Mo_{Al} in ordered In0.5Al0.5P (P-4m2) was studied in r2SCAN, where its Bader charge on Mo for defect charge state q = +1 equals 1.09 e and its Bader charge on Mo for defect charge state q = -1 equals 0.82 e. Mo on Sr's site in cubic SrTiO3 (Pm-3m) was studied in r2SCAN, where its Bader charge on Mo for defect charge state q = +1 equals 1.87 e.